osmium (Os) in P63/mmc, Cr diffusion by exchange with a vacancy, substitutional on the Os site, paired with V_Os
functional: r²SCAN
Q_Bader(Cr), lowest-energy state: 0.95 e
magnetic moment of Cr in the lowest-energy state: 1.45 μB
relaxation volume in the lowest-energy state: -5.8 Å3
nearest chromium-osmium separation in the lowest-energy state: 2.65 Å

cobalt disilicide (CoSi2) in Fm-3m, cleavage fracture on a (111) plane decorated with Cr_Co substitutional defects, fluorite-type lattice, 2.05 Cr atoms per nm² or 1 per 4 surface-cell primitives, neutral cell, interplanar cut at 1.53 Å spacing, both new surfaces terminated by Si, initial state with Cr inside the crystal
functional: r²SCAN
Bader charge on Cr: 0.15 e
minimum Cr-Si distance: 2.393 Å
atomic magnetic moment of chromium: 1.83 μB
dilation normal to the plane of the sheet: 0.07 Å

VN in P-6m2, Cr migration by the interstitial mechanism
functional: r²SCAN
net Bader charge of the Cr atom in the transition state: 0.81 e
Cr magnetic moment at the saddle point: 0.37 μB
saddle-point relaxation volume: 17.4 Å3
closest Cr-N contact in the saddle-point configuration: 1.75 Å
closest Cr-V contact in the saddle-point configuration: 1.76 Å

rhodium monosilicide (RhSi) in Pnma, Cr substitutional on Si
functional: r²SCAN
Bader charge on Cr: 0.93 e
atomic magnetic moment of chromium: 2.94 μB
V_rel: 3.4 Å3
minimum Cr-Rh distance: 2.51 Å
minimum Cr-Si distance: 2.63 Å

one Cr atom on free-standing monolayer 1H-MoS2 with one S vacancy in the top face, under 2% biaxial tensile strain, as adsorbed, bottom-side approach
functional: r2SCAN+rVV10
Bader charge on the Cr atom: 0.95 e
m_Hirshfeld(Cr): 4.26 μB
net spin magnetization: 4 μB
shortest Cr-S distance: 2.37 Å
shortest Cr-Mo distance: 2.84 Å